Simulation summary

clean NiSi(010) surface (indexed in Pnma with b as the shortest axis), F atom (in CH2F; bonded to C) of reacted CH2F2 (split into CH2F (on Si) and F (on Si)), 0.89 nm⁻² coverage by PBEsol ΔSCF on r²SCAN+rVV10 geometries (remark: its lab check passed, but had no case like this; the thin slab distorts; the surface is metastable, as it has a lower form; other products may be lower) => core-level F 1s binding energy (from the Fermi level, calibrated to one measured line) 685.46 eV
bare Mo(110) surface, F atom (bonded to Hf, and to Mo of the surface; one of 3 alike) of intact adsorbed HfF4, 0.89 nm⁻² coverage by RPBE ΔSCF on r²SCAN+rVV10 geometries (remark: its lab check passed, but had no case like this) => core-level F 1s binding energy (from the Fermi level, calibrated to one measured line) 684.70 eV
α-Al2O3 (0001) (hydroxylated, bridging OH: 15.3 nm⁻²), F atom (in C2F3O2; bonded to C; accepting an H bond from O; one of 3 alike) of the adsorbed product of the step OH* + CF3COOH → O2CCF3* + H2O, 0.73 nm⁻² coverage by HSE06 ΔSCF on r²SCAN+rVV10 geometries (remark: its lab check passed, but had no case like this; the product may have lower forms) => core-level F 1s binding energy (from the vacuum level of the adsorbate-free surface, calibrated to one measured line) 692.54 eV
bare monoclinic HfO2(001), F atom (in F5W; bonded to W; one of 2 alike) of reacted WF6 (split into F5OW (with O from the slab, on Hf) and F (on Hf)), coverage 0.95 per nm² by PBEsol ΔSCF on r²SCAN+rVV10 geometries (remark: its lab check passed, but had no case like this; the surface is metastable, as it has a lower form; other products may be lower; less sure, as electrons probably drifted into a level that the hole pulls down) => core-level F 1s binding energy (from the vacuum level of the adsorbate-free surface, calibrated to one measured line) 692.27 eV
gaseous iodine pentafluoride (IF5), F atom (bonded to I; F-I 1.83 Å), molecule in vacuo by r²SCAN ΔSCF on r²SCAN+rVV10 geometries => core-level F 1s binding energy (from the vacuum level, calibrated to one measured line) 693.90 eV, core-level F 1s binding-energy shift (relative to F bonded to H in gaseous HF) -0.41 eV, initial-state part of the F 1s shift (relative to F bonded to H in gaseous HF) 1.69 eV, final-state (screening) part of the F 1s shift (relative to F bonded to H in gaseous HF) -2.10 eV
bare Ru(0001) surface, F atom (bonded to Hf) of intact adsorbed HfF4, 0.99 nm⁻² coverage by RPBE ΔSCF on r²SCAN+rVV10 geometries (remark: its lab check passed, but had no case like this) => core-level F 1s binding energy (from the Fermi level, calibrated to one measured line) 684.34 eV
a-Al2O3/a-InGaZnO4 stack, added F atom (bonded to 2 Al at 1.83 to 1.98 Å with an angle of 134°; 0.1 Å into the amorphous Al2O3 from the interface) at an O vacancy with added 2 F (charge 0; 0.5 Å into the amorphous Al2O3 from the interface) in a stack by PBEsol ΔSCF on HSE06 geometries (remark: atoms' shifts narrowly missed their lab check; one small model of the interface; includes a wider rearrangement of the stack; atoms move off their sites) => core-level F 1s binding energy (from the valence band maximum of amorphous InGaZnO4, calibrated to one measured line) 684.18 eV
bare NiAl(110) surface, F atom (bonded to 2 Al of the surface) of reacted ClF3 (split into Cl (on Al and Ni) and 3 × F (on Al)), 1.08 nm⁻² coverage by r²SCAN ΔSCF on r²SCAN+rVV10 geometries (remark: its lab check passed, but had no case like this; other products may be lower) => core-level F 1s binding energy (from the Fermi level, calibrated to one measured line) 685.33 eV
gaseous aluminium trifluoride (AlF3), F atom (bonded to Al; one of 3 alike), isolated molecule by r²SCAN ΔSCF on r²SCAN+rVV10 geometries (remark: its lab check passed, but lacked some of these elements) => core-level F 1s binding energy (from the vacuum level, calibrated to one measured line) 693.13 eV, core-level F 1s binding-energy shift (relative to F bonded to H in gaseous HF) -1.17 eV, initial-state part of the F 1s shift (relative to F bonded to H in gaseous HF) -0.10 eV, final-state (screening) part of the F 1s shift (relative to F bonded to H in gaseous HF) -1.07 eV
bare β-Si3N4(0001), F atom (in F4W; bonded to W; one of 3 alike) of reacted WF6 (split into F4W (on N and Si) and 2 × F (on Si)), coverage 0.67 per nm² by HSE06 ΔSCF on r²SCAN+rVV10 geometries (remark: its lab check passed, but had no case like this; the surface is metastable, as it has a lower form; other products may be lower; less sure, as electrons probably drifted into a level that the hole pulls down) => core-level F 1s binding energy (from the vacuum level of the adsorbate-free surface, calibrated to one measured line) 692.23 eV
O-terminated TiN(111) (1 ML of O on the sites of the next N layer, with H on one third of the O atoms), F atom (bonded to Mo; F-Mo 1.85 Å; one of 2 alike) of intact adsorbed MoF6, 1.08 nm⁻² coverage by PBEsol ΔSCF on r²SCAN+rVV10 geometries (remark: its lab check passed, but had no case like this; an idealized termination; may be in another magnetic state; a bond of the surface opens; a charge-transfer final state, so the main line may lie higher) => core-level F 1s binding energy (from the Fermi level, calibrated to one measured line) 683.71 eV
hydrogen-passivated Si0.5Ge0.5(100)-2×1 surface (one H on each dimer atom), F atom (in C2H2F3O2; bonded to C; one of 3 alike) of reacted CF3COOH (turned into C2H2F3O2 (with H from the slab, on Si)), 0.82 nm⁻² coverage by HSE06 ΔSCF on r²SCAN+rVV10 geometries (remark: one random arrangement of the alloy; other products may be lower) => core-level F 1s binding energy (from the vacuum level of the adsorbate-free surface, calibrated to one measured line) 692.96 eV
bare Co(0001) surface, F atom (in F5Mo; bonded to Mo, and to Co of the surface; one of 2 alike) of the adsorbed product of the step MoF6 → MoF5* + F*, 1.19 nm⁻² coverage by RPBE ΔSCF on r²SCAN+rVV10 geometries (remark: its lab check passed, but had no case like this; the product may have lower forms) => core-level F 1s binding energy (from the Fermi level, calibrated to one measured line) 683.90 eV
bare m-ZrO2(-111) surface, F atom (in F3Si; bonded to Si; one of 2 alike) of reacted SiF4 (split into F3Si (on O and Zr) and F (on Zr)), 0.75 nm⁻² coverage by PBEsol ΔSCF on r²SCAN+rVV10 geometries (remark: its lab check passed, but had no case like this; other products may be lower) => core-level F 1s binding energy (from the vacuum level of the adsorbate-free surface, calibrated to one measured line) 692.49 eV
clean a-InGaZnO4 slab, F atom (bonded to W; one of 4 alike) of intact adsorbed WF6, 0.86 nm⁻² coverage by HSE06 ΔSCF on r²SCAN+rVV10 geometries (remark: its lab check passed, but had no case like this; one small patch, and a learned potential made the glass; partly dissociated, with a bond stretched by over 18%; a bond of the surface opens; less sure, as electrons probably drifted into a level that the hole pulls down) => core-level F 1s binding energy (from the vacuum level of the adsorbate-free surface, calibrated to one measured line) 691.52 eV
bare Si(100), with buckled dimers (p(2×2)), F atom (bonded to Si of the surface; one of 3 alike) of reacted ClF3 (split into Cl (on Si) and 3 × F (on Si)), coverage 0.85 per nm² by HSE06 ΔSCF on r²SCAN+rVV10 geometries (remark: other products may be lower) => core-level F 1s binding energy (from the vacuum level of the adsorbate-free surface, calibrated to one measured line) 690.40 eV